First-principles data

formula & system & theory & remark & IE_v [eV] & IP_ad [eV] & electron affinity E(optimized neutral) − E(optimized anion) [eV] \\
\hline
gaseous SnHI & name: hydridoiodotin & PBE0-D3(BJ)//ωB97X-D3(BJ) & not checked against measurements & 8.67 & 8.60 & 1.62 \\